PBE gives cubic columbium carbide(110) surface (F-43m, No. 216) (film thickness 13.7 Å) a mean density of states in a window of roughly ±0.2 eV centred on E_F of 0.465 states/eV per atom.
LDA predicts that CrPtTe2 (P-3m1) has a mean density of states in a window of roughly ±0.2 eV centred on E_F of 0.672 states/eV per atom, a Fermi velocity averaged over the Fermi surface of 4.705 10⁵ m/s, a spin polarization near E_F of 7.44 % and a largest atomic spin magnetic moment of 2.845 Bohr magnetons.
LDA predicts that the (110) surface of ZrTiC2 (P4/mmm) (6.8 Å film) has a mean density of states in a window of roughly ±0.2 eV centred on E_F of 0.275 states/eV per atom.
PBE gives 3R-niobium(IV) sulfide (R3m, No. 160) a mean density of states in a window of roughly ±0.2 eV centred on E_F of 0.868 states/eV per atom and a Fermi velocity averaged over the Fermi surface of 2.477 10⁵ m/s.
LDA predicts that monoclinic Sn2Cd2Ni3(110) surface (C2/m, No. 12) (film thickness 11.6 Å) has a mean density of states in a window of roughly ±0.2 eV centred on E_F of 0.657 states/eV per atom.
PBEsol predicts that hexagonal Nb3Te4(0001) surface (P63/m, No. 176) (film thickness 9.0 Å) has a mean density of states in a window of roughly ±0.2 eV centred on E_F of 0.935 states/eV per atom.
LDA gives orthorhombic Pt2GeSi(100) surface (Pmma, No. 51) (film thickness 9.9 Å) a mean density of states in a window of roughly ±0.2 eV centred on E_F of 0.189 states/eV per atom.
PBEsol gives orthorhombic GaPd2(001) surface (Pnma, No. 62) (film thickness 3.9 Å) a mean density of states in a window of roughly ±0.2 eV centred on E_F of 0.615 states/eV per atom.
r2SCAN predicts that rhombohedral HfTi3CN3(11-20) surface (R3m, No. 160) (film thickness 4.6 Å) has a mean density of states in a window of roughly ±0.2 eV centred on E_F of 0.391 states/eV per atom.
PBEsol gives β-brass (CuZn) (Pm-3m) a mean density of states in a window of roughly ±0.2 eV centred on E_F of 0.254 states/eV per atom and a Fermi velocity averaged over the Fermi surface of 12.75 10⁵ m/s.
LDA gives a film with its surfaces parallel to the (110) planes of HfCeN2 (roughly 7 Å in thickness, corresponding to a {100} face of the cubic parent) (remark: doubtful) a mean density of states in a window of roughly ±0.2 eV centred on E_F of 0.747 states/eV per atom.
PBEsol gives NbTi (Cmmm) a mean density of states in a window of roughly ±0.2 eV centred on E_F of 1.653 states/eV per atom and a Fermi velocity averaged over the Fermi surface of 3.672 10⁵ m/s.
PBE predicts that monoclinic IrRu2(001) surface (C2/m, No. 12) (film thickness 12.5 Å) has a mean density of states in a window of roughly ±0.2 eV centred on E_F of 1.071 states/eV per atom.
PBE gives the (100) surface of HfTiN (Pmn21) (7.9 Å film) a mean density of states in a window of roughly ±0.2 eV centred on E_F of 0.845 states/eV per atom.
LDA gives cubic palladium diselenide(001) surface (Pa-3, No. 205) (film thickness 9.4 Å) a mean density of states in a window of roughly ±0.2 eV centred on E_F of 0.414 states/eV per atom.
PBE predicts that orthorhombic NiCoGeSi(010) surface (Pmn21, No. 31) (film thickness 5.3 Å) has a mean density of states in a window of roughly ±0.2 eV centred on E_F of 1.060 states/eV per atom.